Calculated properties

1. MnH₂Br₆ (C2/c, No. 15): r2SCAN + SOC magnetic anisotropy energy density 0.67 MJ/m³, magnetocrystalline anisotropy energy 0.97 meV per magnetic atom
2. Ni₃Rh₄Si (I4/mmm, No. 139): r2SCAN + SOC magnetic anisotropy energy density 0.15 MJ/m³, magnetocrystalline anisotropy energy 0.030 meV per magnetic atom, magnetic anisotropy field H_K 1.5 T, magnetic hardness parameter κ 1.71, BH_max limit 12 kJ/m³
3. V₂FePd (P4/mmm, No. 123): r2SCAN + SOC magnetic anisotropy energy density -0.014 MJ/m³, magnetocrystalline anisotropy energy -0.0044 meV per magnetic atom
4. Ti₆Fe₅Ge (Immm, No. 71): r2SCAN + SOC magnetic anisotropy energy density 0.039 MJ/m³, magnetocrystalline anisotropy energy 0.0081 meV per magnetic atom
5. C₇H₁₁MnN₂O₄P (P2₁, No. 4): r2SCAN + SOC magnetic anisotropy energy density 0.024 MJ/m³, magnetocrystalline anisotropy energy 0.036 meV per magnetic atom
6. MgV₂I₆ (C2/m, No. 12): r2SCAN + SOC magnetic anisotropy energy density 0.0035 MJ/m³, magnetocrystalline anisotropy energy 0.0033 meV per magnetic atom
7. Sc2NbCo2 (Immm): r2SCAN + SOC magnetic anisotropy energy density 0.20 MJ/m³, magnetocrystalline anisotropy energy 0.054 meV per magnetic atom
8. FePd₅Cu₄ (P4/mmm, No. 123): r2SCAN + SOC magnetic anisotropy energy density 0.071 MJ/m³, magnetocrystalline anisotropy energy 0.060 meV per magnetic atom, magnetic anisotropy field H_K 0.52 T, magnetic hardness parameter κ 0.86, BH_max limit 24 kJ/m³
9. ScNi₅ (P6/mmm, No. 191): r2SCAN + SOC magnetic anisotropy energy density 0.24 MJ/m³, magnetocrystalline anisotropy energy 0.022 meV per magnetic atom, magnetic anisotropy field H_K 2.1 T
10. ScMn₃Ni₈ (P3m1, No. 156): r2SCAN + SOC magnetic anisotropy energy density 0.60 MJ/m³, magnetocrystalline anisotropy energy 0.051 meV per magnetic atom, magnetic anisotropy field H_K 1.2 T, magnetic hardness parameter κ 0.69, BH_max limit 317 kJ/m³
11. MnCrF5 (C2/c): r2SCAN + SOC magnetic anisotropy energy density 0.016 MJ/m³, magnetocrystalline anisotropy energy 0.0044 meV per magnetic atom
12. Sr2CuZnO2Se2 (P3m1): r2SCAN + SOC magnetic anisotropy energy density -0.057 MJ/m³, magnetocrystalline anisotropy energy -0.057 meV per magnetic atom, spin contribution to the magnetization 0.05 T